DFT results

Within LDA, ordered Sc0.5Al0.5N [Pca2_1] is found to have a mh* (harmonic average over directions) of 0.728 m0. MgCd4Zn3S8 [P3m1] was studied in PBEsol, where its mh* (harmonic average over directions) equals 0.462 m0. Within r2SCAN+D3(BJ), Br3 Cl1 H2 Sc2 [P3m1] is found to have a mh* (harmonic average over directions) of 2.172 m0. Within r2SCAN+D3(BJ), H1 I1 O1 Sr1 [P6_3mc] is found to have a mh* (harmonic average over directions) of 0.885 m0. Within r2SCAN, ordered Mg0.5Zn0.5S [Pmc2_1] (-1.2% axial strain in the [010] direction) is found to have a mh* (harmonic average over directions) of 0.732 m0, an E_strained − E_unstrained of 0.659 meV per atom and a uniaxial normal stress (compression negative) of -0.841 GPa. Br4 Fr3 K1 [Cmmm] (-1.5% axial strain in the [010] direction) was studied in HSE06 (remark: doubtful), where its mh* (harmonic average over directions) equals 1.280 m0. Within PBEsol, 21H-SiC [P3m1] (+1% biaxial strain in the (0001) plane) is found to have a mh* (harmonic average over directions) of 0.575 m0, an E_strained − E_unstrained of 3.758 meV per atom and an average in-plane stress (tensile positive) of 5.716 GPa. As measured, unstrained SiC (phase not stated) has a hole mass of 1 m_e. Be1 S1 Se2 Zn2 [Imm2] was studied in LMBJ, where its mh* (harmonic average over directions) equals 0.477 m0. ordered HfS1.5Se0.5 [Cm] was studied in HLE17, where its mh* (harmonic average over directions) equals 0.906 m0. Within r2SCAN, Hg1 Mg5 S4 Se2 [P3m1] (-4.5% equibiaxial strain in (11-20), other strain components zero) is found to have a mh* (harmonic average over directions) of 0.567 m0, a median optical transition energy of 7.109 eV, an E_strained − E_unstrained of 41.10 meV per atom and an average in-plane stress (tensile positive) of -6.368 GPa. Cu2 Pb1 Se1 Sn1 Te3 [Ama2] was studied in PBEsol, where its mh* (harmonic average over directions) equals 0.545 m0. In3 S4 Sb1 Te2 [Cm] was studied in HSE06 (remark: doubtful), where its mh* (harmonic average over directions) equals 1.191 m0.